Calculated properties

rev-vdW-DF2 run on reaction Ir(hfac)(CO)2* + O* → Ir(CO)2* + CF3C(O)2CHC(CF3)O* on Ir(211) precovered with 5.5 O per nm², 1.82 nm² cell, hfac: hexafluoroacetylacetonate (remark: the barrier may be too high, as the path starts above the reactants' lowest state; the layer rearranges into a higher form than its reference, and a lower one may exist; the search may have missed a lower arrangement of the layer; the barrier may be too low, as DFT didn't follow the whole path; DFT didn't follow the whole path) finished: Ir-O distance in the transition state (breaking bond) = 2.20 Å, C-O distance in the transition state (forming bond) = 2.05 Å, magnitude of the transition state's imaginary frequency (rigid slab) = 261 cm-1, net Bader charge on the adsorbate in the transition state = -0.96 e, zero-point correction to the forward barrier = -0.03 eV